[ωB97M-V//ωB97X-D3(BJ)] gaseous Sn(SiCl3)Cl2, name: dichloro(trichlorosilyl)tin (remark: not checked against measurements): AEA = 3.90 eV
[CCSD(T)//ωB97X-D3(BJ)] gaseous CHF2CHF2, name: 1,1,2,2-tetrafluoroethane (remark: not checked against measurements; the ion is at best metastable): adiabatic electron affinity (anion is a weakly bound complex of fragments) = -0.53 eV, vertical detachment energy of the anion (weakly bound fragments) = 4.41 eV
[ωB97M-V//ωB97X-D3(BJ)] gaseous SiPhF3, name: trifluoro(phenyl)silane (remark: not checked against measurements; the ion is at best metastable; a dipole-bound anion wouldn't show in this basis): AEA = -0.04 eV
[ωB97M-V//ωB97X-D3(BJ)] gaseous Al(iBu)Cl2, name: dichloro(isobutyl)aluminium (remark: not checked against measurements): AEA = 0.73 eV, vertical detachment energy (VDE) of the anion = 1.80 eV
[PBE0-D3(BJ)//ωB97X-D3(BJ)] gaseous Sn(allyl)Me3, name: (allyl)trimethyltin (remark: not checked against measurements; the ion is at best metastable): AEA = -0.39 eV, vertical detachment energy (VDE) of the anion = 0.79 eV
[B2GP-PLYP-D3(BJ)//ωB97X-D3(BJ)] gaseous Mo(cod)(CO), name: carbonyl(1,5-cyclooctadiene)molybdenum (remark: not checked against measurements; spin-contaminated): AEA = 0.73 eV, vertical detachment energy (VDE) of the anion = 1.29 eV
[ωB97M-V//ωB97X-D3(BJ)] gaseous HfF3(PH3), name: trifluoro(phosphine)hafnium (remark: not checked against measurements): adiabatic electron affinity (anion is a weakly bound complex of fragments) = 1.03 eV
[ωB97M-V//ωB97X-D3(BJ)] gaseous SnH(OH2), name: aquahydridotin (remark: not checked against measurements): adiabatic electron affinity (anion is a weakly bound complex of fragments) = 1.12 eV
[ωB97M-V//ωB97X-D3(BJ)] gaseous CH3CH2CH2CO (remark: not checked against measurements): AEA = 0.42 eV
[CCSD(T)//ωB97X-D3(BJ)] gaseous Al(allyl)Me2, name: (allyl)dimethylaluminium (remark: not checked against measurements; the ion is at best metastable): AEA = -0.02 eV, vertical detachment energy (VDE) of the anion = 0.89 eV
[CCSD(T)//ωB97X-D3(BJ)] gaseous NHiPr, name: isopropylaminyl radical: AEA = 0.77 eV
[r2SCAN-D4//ωB97X-D3(BJ)] gaseous Ir(MeCp)(cod), name: (1,5-cyclooctadiene)(methylcyclopentadienyl)iridium (remark: not checked against measurements; the ion is at best metastable): AEA = -0.53 eV, vertical detachment energy (VDE) of the anion = 0.33 eV
[ωB97M-V//ωB97X-D3(BJ)] gaseous ZrH3, name: zirconium trihydride (remark: not checked against measurements; a ground state's spin is unsure): AEA = 0.72 eV, vertical detachment energy (VDE) of the anion = 0.83 eV
[r2SCAN-D4//ωB97X-D3(BJ)] gaseous SbFCl, name: chlorofluoroantimony (remark: not checked against measurements; a ground state's spin is unsure): AEA = 1.51 eV, vertical detachment energy (VDE) of the anion = 1.61 eV
[B2GP-PLYP-D3(BJ)//ωB97X-D3(BJ)] gaseous CF2ClBr, name: bromochlorodifluoromethane (remark: not checked against measurements): AEA = 1.09 eV
[ωB97M-V//ωB97X-D3(BJ)] gaseous SiCl3I, name: trichloroiodosilane (remark: not checked against measurements): AEA = 1.18 eV, vertical detachment energy (VDE) of the anion = 2.77 eV
[ωB97M-V//ωB97X-D3(BJ)] gaseous BMe(NMe2), name: (dimethylamido)(methyl)boron (remark: not checked against measurements; more diffuse functions might bind the anion more; the ion is at best metastable): AEA = -0.07 eV, vertical detachment energy (VDE) of the anion = 0.14 eV
[PBE0-D3(BJ)//ωB97X-D3(BJ)] gaseous GeCpMe3, name: (cyclopentadienyl)trimethylgermane (remark: not checked against measurements; the ion is at best metastable): adiabatic electron affinity (anion is a weakly bound complex of fragments) = -0.46 eV, vertical detachment energy of the anion (weakly bound fragments) = 1.72 eV
[r2SCAN-D4//ωB97X-D3(BJ)] gaseous dmap, name: 1-dimethylamino-2-propoxyl radical (remark: this method's mean absolute error is over its lab check's limit): AEA = 1.56 eV
[r2SCAN-D4//ωB97X-D3(BJ)] gaseous SiH3(OAc), name: (acetato)silane (remark: not checked against measurements; the ion is at best metastable): AEA = -0.37 eV, vertical detachment energy (VDE) of the anion = 1.43 eV
[ωB97M-V//ωB97X-D3(BJ)] gaseous SiH3SiH2NCH(CH3)2 (remark: not checked against measurements): AEA = 2.05 eV
[ωB97M-V//ωB97X-D3(BJ)] gaseous C6H2F3 (SMILES Fc1[c]cc(F)c(F)c1) (remark: not checked against measurements): AEA = 2.25 eV
[PBE0-D3(BJ)//ωB97X-D3(BJ)] gaseous Nb(NH2)3, name: triamidoniobium (remark: not checked against measurements; a ground state's spin is unsure): AEA = 0.17 eV, vertical detachment energy (VDE) of the anion = 0.83 eV
[PBE0-D3(BJ)//ωB97X-D3(BJ)] gaseous Nb(NtBu)H, name: (tert-butylimido)hydridoniobium (remark: not checked against measurements; a ground state's spin is unsure): AEA = 0.78 eV, vertical detachment energy (VDE) of the anion = 1.16 eV